We ran DFT-r2SCAN on Mn₂Ni₃Ga (P-3m1, trigonal) and found that its bulk modulus B0 is 155 GPa. When NaFeCr₄S₈ (F-43m, cubic) is calculated with DFT-r2SCAN, the total magnetic moment per atom is 0.5 μB/atom.